Within optB88-vdW, the (110) face of Rb$_{2}$Te$_{5}$ (C2/m) (20.2-Å-thick slab) is found to have an ionization energy of 3.63 eV. The (11$\bar{2}$0) face of ZnPdF$_{6}$ (R$\bar{3}$) (12.5-Å-thick slab) was studied in r2SCAN+D3(BJ), where its ionization energy equals 8.93 eV. The (100) surface of AgZnPO4 (I-4) (10.2 Å film) was studied in LDA, where its ionization energy equals 7.21 eV. The (010) face of InHg$_{2}$CuSe$_{4}$ (Cm) (6.3-Å-thick slab) was studied in HSE, where its ionization energy equals 5.63 eV. The (010) surface of In3AlN3P (Cm) (10.7 Å film) was studied in LDA, where its ionization energy equals 4.84 eV. A slab model of the (10$\bar{1}$1) surface of strontia (SrO) (ca. 15 Å thick, outermost oxygen exchanged for selenium) was studied in r2SCAN-L, where its ionization energy equals 6.28 eV. Within HSE, the (010) face of P$_{4}$N$_{6}$O (Pnnm) (6.9-Å-thick slab) is found to have an ionization energy of 7.44 eV. Within MS2, the (010) face of GaInTe$_{3}$ (P2$_{1}$/c) (8.1-Å-thick slab) is found to have an ionization energy of 5.53 eV. Within HSE06+D3, a sheet of MgMoF6 (C2/m) (1 layer) is found to have an ionization energy of 7.74 eV. The (010) face of InMoO$_{4}$ (Cmmm) (6.8-Å-thick slab) was studied in PBEsol+U+SOC, where its ionization energy equals 5.84 eV. Within HSE, a 2D form of ReSeTe is found to have an ionization energy of 5.32 eV. A sheet of beta-InSe (P63/mmc) (2 layers) was studied in HSE06@PBE, where its ionization energy equals 6.05 eV. Within LDA, a 2D form of ordered MoSe$_{1.5}$Te$_{0.5}$ (remark: doubtful) is found to have an ionization energy of 5.54 eV. Within r2SCAN+rVV10, a sheet of PdSnSe4 (P2/m) (1 layer) is found to have an ionization energy of 5.92 eV. The (010) face of Al$_{2}$PN (Cm) (5.2-Å-thick slab) was studied in r²SCAN, where its ionization energy equals 5.68 eV. The (100) surface of RbCa2Cl5 (Immm) (4.2 Å film) was studied in r²SCAN, where its ionization energy equals 7.00 eV.